First-principles data

We ran PBE on ordered Ba0.5Sr0.5F2 (R-3m) and found that its elastic stiffness constant C33 is 96.08 GPa and its elastic stiffness constant C44 is 29.09 GPa.
We ran PBEsol on ordered MgCl1.5Br0.5 (P-6m2) and found that its elastic stiffness constant C33 is 135.2 GPa, its elastic stiffness constant C44 is 13.82 GPa and its Voigt-Reuss-Hill Poisson ratio ν_VRH is 0.382.